r2SCAN predicts that B4Mo3TaW4 [Amm2] has a N(E) within ~0.4 eV of EF of 0.489 states/eV per atom.
LDA predicts that the neutral V_{Rh} defect in Mg3Rh4Ti [P4/mmm] (32-atom cell, from the pure elements) (remark: doubtful: it includes the strain energy of another functional's geometry) has a defect formation enthalpy ΔHf of 1.84 eV.
HSE06 gives the (001) surface of VAlF5 [Immm] (11.3 Å film) a specific surface energy of 0.96 J/m^2.
PBEsol predicts that the (010) surface of Sb2Se3 [P21/m] (6.0 Å film) has a conduction band minimum below the vacuum level of 4.72 eV. In the lab, Sb2Se3 (Pnma) shows an electron affinity of 4.15 eV.
HISS gives the (11-20) surface of Al4AsPSb2 [P3m1] (4.1 Å film) a conduction band minimum below the vacuum level of 3.54 eV.
LAK gives Cu3VZr2 [R-3m] a N(E) within ~0.4 eV of EF of 0.905 states/eV per atom, a spin polarization near the Fermi level of -4.85 % and a maximum atom-resolved spin moment of 2.187 μB.
r2SCAN gives Ag substituting for Pd (site 2 of 2) in NaPd3Ge2 [Imma] (1 in 18) a ΔE_sub of 1.14 eV.
r2SCAN gives the Sb_{Pb} defect (site 1 of 4) in Pb7Se2Te5 [P-1] (1 in 14) (remark: doubtful: the cells may differ in a second way, such as a distortion that only some of them made, so their differences needn't come from the stated change) a mean dopant-site bond length (CN = 6) of 3.121 Å.